Calculated properties

rev-vdW-DF2 run on Ir(CH₂CHCH₂)₃* → Ir(CH₂CHCH₂)₂(CH₂CCH₂)* + H* on Ir(211) precovered with 2.2 CH₂CHCH₂/nm², 1.82 nm² of surface per periodic cell finished: C-H bond length in the transition state (breaking bond) = 1.71 angstrom, magnitude of the imaginary frequency at the transition state in the rigid-slab approximation = 546 cm⁻¹, net atomic Bader charges summed over the adsorbate in the transition state = -0.54 e, ZPVE correction to the forward barrier height = -0.13 eV
LAK on r2SCAN geometries run on amorphous Ga-Zn oxide (Ga:Zn = 1:1), O atom (bonded to 3 Ga and 1 Zn; 3.49 Å from the defect) at an O vacancy holding one H (charge +1; as H on metal; the missing O was bonded to 1 Ga and 3 Zn; nearest metals Zn at 1.9 Å, Zn at 1.9 Å, Ga at 2.0 Å, Zn at 2.4 Å and Zn at 3.7 Å) (remark: such values missed their lab check; a learned potential made the glass; the sign means little, as η is near 1) finished: ¹⁷O C_Q = -2.55 MHz
r2SCAN meta-GGA run on a-In-Zn-O (cation ratio In:Zn = 1:5), O atom (bonded to 1 In and 3 Zn; 3.49 Å from the defect) at interstitial H (charge -1; as H on metal; nearest metals Zn at 1.7 Å, Zn at 1.7 Å, Zn at 2.9 Å, Zn at 3.1 Å and Zn at 3.2 Å) (remark: not checked against measurements; a learned potential made the glass; usually not the lowest form at this charge; without the cell's charged background, about 0.2 eV higher per unit of positive charge; with the core hole its sign may differ) finished: initial-state ΔBE(O 1s) vs. the O mean in the defect-free film = -0.39 eV, initial-state ΔBE(O 1s) vs. the same atom without the defect = 0.04 eV
r2SCAN+rVV10 run on a 2-atom Ta cluster on monolayer 1T-SnS2, lowest form found, including any reaction with the surface (remark: this method missed its lab check; it reacts with the surface, and a lower structure may well be missing) finished: formation energy per atom relative to the bulk metal = 0.42 eV, energy released per atom on forming the adsorbed cluster from free gas-phase atoms (positive if exothermic) = 7.89 eV
optB88-vdW//rev-vdW-DF2 run on elementary step CH₂CHCHCH* + O* → CH₂CHCCH* + OH* on Rh(100) (remark: the same calculation in rev-vdW-DF2 missed its lab check) finished: ΔE‡ from the separately adsorbed reactants = 1.31 eV
PBEsol at r2SCAN's lattice run on AlN, yttrium–oxygen complex (YAl–ON), charge -1, C1 but nearly Cs symmetry, atom: the defect's O, with 3 Al and 1 Y as neighbours finished: highest single-atom vibrational wavenumber with all other atoms frozen = 731 cm⁻¹
transition-state theory on r2SCAN+rVV10 run on bare TiN film surface, (100) orientation, reaction MeOH → OMe* + H* (dissociative adsorption), cell cross-section 1.16 nm² parallel to the surface (remark: this method missed its lab check on barriers; its electronic state is in doubt) finished: lg(k/s⁻¹), adsorbed state → TS, at 100 °C = 9.5, lg(k/s⁻¹), adsorbed state → TS, at 200 °C = 10.1, lg(k/s⁻¹), adsorbed state → TS, at 300 °C = 10.5, lg(k/s⁻¹), adsorbed state → TS, at 400 °C = 10.8
HSE06 hybrid DFT run on orthorhombic Sb₂Se₃, iodine dopant on a selenium site (ISe), Wyckoff 4c, CN = 3 (Sb), d_avg = 2.76 Å (remark: a lower state may be missing; this method missed its lab check) finished: highest stable charge state = 1 e, lowest stable defect charge state = -1 e
HSE06 hybrid DFT run on rhombohedral AlLaO₃, strontium dopant on a lanthanum site (SrLa) (remark: this charge state isn't settled) finished: r_min(Sr–O), charge state q = +1 = 2.60 angstrom, displacement of Sr from the lattice site in charge state +1 = 0.06 angstrom, r_min(Sr–O), charge state q = -1 = 2.56 angstrom, displacement of Sr from the lattice site in charge state -1 = 0.01 angstrom
r2SCAN ΔSCF on HSE06 geometries run on 4H-SiC/SiO₂ heterostructure formed on the polar faces, Si atom (bonded to 3 C at 1.90 to 1.96 Å and 1 Si at 2.49 Å; 1.9 Å from the defect's centre; 6.4 Å into the 4H-SiC from the interface at the C face (000-1) of 4H-SiC) at a C vacancy (charge -2; 6.4 Å into the 4H-SiC from the interface at the Si face (0001) of 4H-SiC) in a stack (remark: atoms' shifts narrowly missed their lab check; one small model of the interface; the frozen core made Si's shifts 12% too large in test molecules) finished: Si 2p binding energy minus its average over interior sites of the 4H-SiC without the defect = -1.76 eV
PBEsol on r2SCAN+rVV10 geometries run on free-standing Hf₀.₅Zr₀.₅O₂ slab (parent phase: polar orthorhombic Pca21, orientation: (101), cation layers: 8), polarization along the c axis, alternating Hf/Zr layers, coverage of 3 NH₃ per 37 Å² on each surface (remark: not checked against measurements; includes the effect of the field from its faces' net charge; the bare film is only metastable; it may have no barrier to the lower form; only metastable) finished: adsorption energy per NH₃ relative to the bare film (negative if favorable) = -1.014 eV
G0W0@ωB97X-D3(BJ)//ωB97X-D3(BJ) run on gaseous GaMe3(PMe3), name: trimethyl(trimethylphosphine)gallium (remark: not checked against measurements) finished: binding energy of occupied level 14, counted from the highest, with levels of like energy grouped = 23.8 eV, binding energy of occupied level 15, counted from the highest, with levels of like energy grouped = 25.0 eV
HSE06 + one-dimensional multiphonon theory run on diamond cubic Si (Fd-3m), Pt on Si's site next to Te on Si's site, net spin 1 μB at charge +1 and 0 μB at charge 0 (remark: the spin is unsure; from an extrapolated curve; other routes probably dominate; such values missed their lab check badly, and real capture can be far faster) finished: σ_p (direct multiphonon, 300 K, q = 0) = 1.9e-18 cm², σ_p (direct multiphonon, 150 K, q = 0) = 4e-21 cm², σ_p (direct multiphonon, 450 K, q = 0) = 3.1e-17 cm², C_p (300 K, direct multiphonon capture, defect charge q = 0 before capture) = 3e-11 cm³/s, activation energy of the hole capture cross section near 300 K for charge state 0 = 0.20 eV
HSE06 ΔSCF on r2SCAN geometries run on amorphous InGaZnO_x (In/Ga/Zn molar ratio 10/1/1), In atom (with a share of the trapped electrons; neighbours O at 2.07, 2.15 and 2.34 Å; H at 2.00 Å; nearest metal In at 2.92 Å; 1.66 Å from the defect) at an O vacancy with one H 2.1 Å away (charge -1; as H on metal; the missing O was bonded to 3 In and 1 Zn; the metals nearest to the vacant site are In at 1.6 Å, In at 1.8 Å, Zn at 2.4 Å, In at 2.8 Å and In at 3.5 Å) (remark: not checked against measurements; a learned potential made the glass; it may ionize in a larger cell; metals trap two of the electrons, and in HSE06 such forms are almost never as stable as charge +1; without the cell's charged background, about 0.2 eV higher per unit of positive charge) finished: In 3d core-level shift (CLS) from the mean In binding energy in the pristine film = -0.45 eV
HSE06 at r2SCAN's lattice run on CuAu-I ordered GaInAs₂, vacancy–silicon complex (VGa–SiIn), In and Ga layered alternately on (001) planes (idealized ordering of a mostly random alloy), defect charge -2, C1 symmetry finished: mean Si–As distance over 4 neighbors of the defect Si atom in a 64-site cell with one k-point = 2.413 angstrom
DFT (PBEsol) run on Pca2₁ ZrO₂ with 12.5% Ti on the cation sites, (001) film biaxially strained by -2%, one Zr₂₈Ti₄O₆₄ SQS, P reversal in 32 f.u., lowest path found, path unconstrained (remark: not checked against measurements; the path passes a structure below both polar states) finished: polarisation switching barrier = 18.6 meV per formula unit
LAK on r2SCAN geometries run on amorphous In-Ga-Zn oxide (In:Ga:Zn = 1:2:1), O atom (bonded to 2 In and 1 Ga; 3.83 Å from the defect) at interstitial H (charge -1; as a hydroxyl; nearest metals Ga at 2.3 Å, Ga at 2.3 Å, Zn at 2.8 Å, Zn at 3.0 Å and In at 3.0 Å) (remark: such values missed their lab check; a learned potential made the glass; metals trap two of the electrons, and in HSE06 such forms are almost never as stable as charge +1; includes a lasting rearrangement of the glass) finished: ¹⁷O C_Q = 3.61 MHz
LAK ΔSCF on r2SCAN geometries run on a-Ga-Zn-O (cation ratio Ga:Zn = 2:1), Zn atom (neighbours O at 1.87, 1.94 and 2.01 Å; H at 1.63 Å; nearest metal Ga at 3.00 Å; 1.63 Å from the defect) at interstitial H (charge -1; as H on metal; nearest metals Zn at 1.6 Å, Zn at 1.7 Å, Zn at 2.8 Å, Ga at 3.0 Å and Zn at 3.1 Å) (remark: not checked against measurements; a learned potential made the glass; usually not the lowest form at this charge; without the cell's charged background, about 0.2 eV higher per unit of positive charge) finished: Zn 2p core-level shift (CLS) from the mean Zn binding energy in the pristine film = -0.33 eV
r2SCAN+rVV10 run on amorphous GeSe, one H2O molecule, at one cell's lowest site, centred 3.1 Å from the nearest atom of the undisturbed glass, closest contact O to Ge 3.01 Å (remark: not checked against measurements; a learned potential made the glass) finished: E(host + dissolved gas) − E(host) − E(free gas) = -0.67 eV, zero-point energy (ZPE) contribution to the energy of solution = 0.05 eV
DFT (PBEsol) run on lone Ta atom adsorbed on Au(111) with both in-plane lattice constants expanded by 1.5% (remark: the same calculation in r2SCAN+rVV10 missed its lab check on metal adatoms; the adatom is metastable, as it's lower once it enters or rearranges the surface) finished: E_ad, free-atom reference (negative for exothermic adsorption) = -5.312 eV
r2SCAN meta-GGA run on O vacancy with Mg in place of Hf beside it near the interface of amorphous HfO2 on amorphous SiO2, 0.3 Å into the a-HfO₂ from interface 1 (remark: one site in one model; the glass itself may hold the carrier; the same calculation in HSE06 missed its lab check) finished: (0/-2) charge transition level above the a-HfO₂ VBM = 3.63 eV
r2SCAN ΔSCF on r2SCAN+rVV10 geometries run on fluorinated anatase TiO₂ (101) with 5.2 terminal F per nm² plus 5.2 bridging F per nm², C atom (bonded to 3 H and C) of intact adsorbed acetic acid, at a coverage of 0.86/nm² (remark: its lab check passed, but had no case like this) finished: C 1s core ionization energy (relative to the vacuum level of the surface with no adsorbate, calibrated using one experimental peak) = 291.72 eV
r2SCAN meta-GGA run on Zn₇MgSe₈ (F4̄3m, cubic), phosphorus dopant on a selenium site (PSe), ordered alloy, 16e site, 3 Zn + 1 Mg neighbours at a mean 2.47 Å finished: number of unpaired spins in charge state 0 = 1, number of unpaired spins in charge state -1 = 0.0
harmonic transition-state theory on optB88-vdW//rev-vdW-DF2 run on surface reaction AlH_ad → Al_ad + H_ad on the Al termination of Ni₂Al₃(101̄1) (remark: the same calculation in rev-vdW-DF2 missed its lab check on barriers) finished: 200 °C forward rate constant, log10(k/s⁻¹) = 7.9, 300 °C forward rate constant, log10(k/s⁻¹) = 8.8, 400 °C forward rate constant, log10(k/s⁻¹) = 9.5, log10 k_b (s⁻¹ per site, unit coverages) at 300 °C = 7.0
r2SCAN+rVV10 run on YF3(010), reaction Y(HCOO)2* + F* + HCOOH(g) → Y(HCOO)3* + HF(g) at a top Y atom (originally bonded to 8 F), 1.66 nm² cell (remark: not checked against measurements; a state may be metastable) finished: reaction energy for uptake of the ligand = -0.11 eV
r2SCAN+rVV10 run on antipolar orthorhombic (Pbca) HfO2 with Sc on 3.12% of the cation sites and V on 3.12% of the cation sites, stress-free, one quasi-random Hf30ScVO64 cell finished: Bader charge of Sc (average) = 2.14 e, Bader charge of Hf (average) = 2.73 e, Bader charge of V (average) = 2.34 e, Bader charge of O (average) = -1.35 e
HSE06 on r2SCAN+rVV10 geometries run on antipolar Pbca phase of ZrO₂ with Y and W substituted on 6.25% and 3.12% of the cation sites, respectively, 0 GPa, Zr₂₉Y₂WO₆₄ quasirandom supercell, single configuration (remark: not checked against measurements) finished: calculated bandgap (counting any defect levels) = 4.1 eV
HISS run on an As dangling bond (backed by one As, one Ga and one In) near the interface of Al2O3 on As-terminated In0.5Ga0.5As(001), 1.4 Å into the In0.5Ga0.5As from interface 2, the lower As-terminated (001) face of In0.5Ga0.5As against Al2O3, total charge 0, reaction: among the atoms of As-Cl + H2O, a step that breaks As-Cl, Al-O, Al-O and O-H and forms As-O, O-H, O-Al, Al-Cl and Al-O (remark: one path at one site in one model; an end point may not be fully relaxed; the path dips below its start; not checked against measurements) finished: initial-state energy E_IS referenced to the isolated neutral passivated dangling bond and H₂O(g) = -0.55 eV
DFT (PBEsol) run on α-cristobalite SiO₂(101) surface with 4.9 single silanol groups per nm², band of the rock of CH3 bonded to In (the higher in wavenumber of 2 such; 2 modes per cell) at the reacting site after the step Hf-O-H* + InMe3 → Hf-O-InMe2* + CH4 (earlier: HfCl4 binds at O-H and loses Cl as HCl, then H2O replaces the grafted group's Cl with OH, releasing HCl (three times)), cell covering 1.6 square nanometres (remark: such values missed their lab check in r2SCAN+rVV10; noisy force constants; the product may have lower forms) finished: harmonic freq. (intensity-weighted avg.) = 719 cm⁻¹
LAK on r2SCAN geometries run on amorphous InGaZnO_x (In/Ga/Zn molar ratio 1/3/6), Zn atom (bonded to 4 O; 2.41 Å from the defect) at interstitial H (charge +1; as a hydroxyl; nearest metals Zn at 2.2 Å, Zn at 2.4 Å, Ga at 2.4 Å, In at 2.7 Å and Zn at 2.8 Å) (remark: such values missed their lab check; a learned potential made the glass) finished: ⁶⁷Zn quadrupole coupling C_Q (eQV_zz/h) = -15.9 MHz
r2SCAN+rVV10 on rescaled r2SCAN geometries run on TaB₂ (P6/mmm, hexagonal), chlorine trapped by the boron vacancy, chlorine uptake from gaseous Cl₂ at a site bordered by 1 B, counting the cost of creating the vacancy by moving one B to its elemental phase (remark: not checked against measurements; the real crystal is probably full of vacancies, unlike this ideal one) finished: solution energy without ZPE correction = 8.01 eV, energy of solution corrected for zero-point vibrations using r2SCAN frequencies = 8.05 eV
PBEsol on r2SCAN geometries run on Ge_W in a-W₄N, site-averaged (remark: not checked against measurements; a learned potential made the glass) finished: substitutional defect formation energy (bulk Ge and bulk W reservoirs) = -0.02 eV